Simulation summary

At the r2SCAN level, BaIr₄Ga₆ (P-6m2, No. 187) shows a formation energy of -0.47 eV atom⁻¹. At the r2SCAN level, La₂ScZn₃ (P6₃/mmc, No. 194) shows a real permittivity ε′ at 633 nm of -11 and an imaginary part of the dielectric constant at a wavelength of 633 nm of 22. At the r2SCAN level, Sc₃V₃Ru₁₀B₄ (Amm2, No. 38) shows an average net Bader charge per Sc atom of 1.58 e, an average net Bader charge per V atom of 1.14 e, an average net Bader charge per Ru atom of -0.69 e and an average net Bader charge per B atom of -0.31 e. At the r2SCAN level, Mg₁₄MnAl (P-6m2, No. 187) shows an intraband plasma frequency of 4.77 eV, a √⟨v_F²⟩ of 7.17 ×10⁵ m/s, a figure of merit ρ0λ of 16.6 ×10⁻¹⁶ Ω m², an ωp,min of 4.40 eV, a maximum plasma frequency of 4.94 eV and a ρ0λ along the best axis of 15.3 ×10⁻¹⁶ Ω m². According to r2SCAN, FeRhPt₆ (P4/mmm, No. 123) has a DOS at the Fermi level (SOC included) of 1.09 per eV per atom and a binding energy per atom relative to free atoms (SOC included) of 5.23 eV atom⁻¹. At the r2SCAN+U level, ZnFeSn₂O₆ (P1, No. 1) shows an n-type DOS effective mass of 0.25 m₀, an effective DOS Nc (T = 300 K) of 3.2e+18 cm⁻³, a ΔE to next CB (same spin) of 2.14 eV, a mdh* of 29 m₀, an effective density of states at the valence band edge at 300 K of 3.9e+21 cm⁻³ and a VB1–VB2 splitting in the spin channel of the VBM of 1.21 eV. According to r2SCAN+rVV10, La₂AsTe (R-3m, No. 166) has a n(La 5d) per atom summed over filled states of 2.0, a n(La 4f) per atom summed over filled states of 0.2, an EF-referenced center of mass of the occupied La 4f partial DOS of -2.25 eV, a n(As 4s) per atom summed over filled states of 1.5, an EF-referenced center of mass of the occupied As 4s partial DOS of -10.59 eV and a n(As 4p) per atom summed over filled states of 3.8. At the r2SCAN level, V₂FePd₅ (Pbam, No. 55) shows an average QTAIM atomic volume of V of 10.3 Å^3, an average QTAIM atomic volume of Fe of 11.7 Å^3 and an average QTAIM atomic volume of Pd of 16.5 Å^3.